Calculated properties

compound, symmetry, system, functional, result
MgHfPtZn, "F-43m, #216", "(110) surface, 4.5 Å thick film", HSE06, workfunction 4.11 eV
In₄AlAsSb₄, "Imm2, #44", "substitutional phosphorus impurity at the antimony site (site 2 of 4), 1 out of 12", PBEsol, ΔE_sub -0.20 eV
HfCo4As2, P42/mnm, "(100) surface, 7.0 Å film", r²SCAN, magnetic moment 1.01 Bohr magnetons per atom
Nb₂Cu₃Si, "P6₃/mmc, #194", "substitutional chromium impurity at the niobium site, 1 out of 12", r²SCAN, lattice parameter along the a axis 4.877 Å; length of lattice vector c 7.835 Å; mean dopant–neighbour distance over the 16 closest atoms 2.867 Å; relative change in volume per atom -0.556 %